DFT results

* tetragonal AlPS4 in P-42c, tetragonal, scheme: MBD-FI, parts: chains: HSE06+TS binding energy of chains in HSE06+TS 111 meV/Å
* Be2PdBr6 in C2/m, scheme: MBD-FI, parts: chains: HSE06+TS binding energy of chains in HSE06+TS 83 meV/Å